Computed values

formula; symmetry; theory; formation energy [eV atom⁻¹]; expt.
SnPbAs2; P3m1; r2SCAN; -0.07; -
Sr6Mn3O10; Immm; r²SCAN+U; -2.73; -
BiK3Br3Cl3; Pc; r²SCAN+rVV10; -1.72; -
BeCN2; Pmmn; r²SCAN+rVV10; -0.53; -
VMg2O3; Imm2; r2SCAN; -2.71; -
Os2Ca2O7; Imm2; r2SCAN; -2.02; -
Re3Ta; Pm-3n; PBE; 0.10; -
α-quartz GeO2; P3121; PBE; -1.58; formation enthalpy = -557.82 kJ/mol (hexagonal, 298 K)
perovskite WNaO3; -; r2SCAN; -2.29; -
modderite (CoAs); -; r²SCAN+rVV10; -0.22; formation enthalpy = -40.6 kJ/mol (298.15 K)
OsMn2Na3O6; C2/m; r²SCAN+U; -1.80; -
kesterite ZnCu2GeS4; I-4; r²SCAN+rVV10; -0.57; -